Computed values

amorphous SiO2 with 4.1 OH per nm², etch step (*O)3SiF + HF(g) + MeOH(g) → (*O)2SiF2 + *OH + CH3OH(g) (HF breaking the Si-O back bond, with MeOH as the proton's relay), at the Si that starts bonded to F at 1.58, O at 1.60, O at 1.61 and O at 1.63 Å, whose 1.63 Å bond breaks, 1.45 nm² cell by transition-state theory on HSE06-D3(BJ)//r²SCAN+rVV10 (remark: r2SCAN+rVV10 missed its lab check on barriers; one patch of a glass that a learned potential made; one site of one small amorphous model; the reference surface relaxed to a lower form; the surface is metastable, as it has a lower form) => log₁₀ of the surface reaction rate constant k (s⁻¹) from the adsorbed state at 25 °C -0.5, log₁₀ of the surface reaction rate constant k (s⁻¹) from the adsorbed state at 250 °C 4.8, log₁₀ of the surface reaction rate constant k (s⁻¹) from the adsorbed state at 600 °C 7.5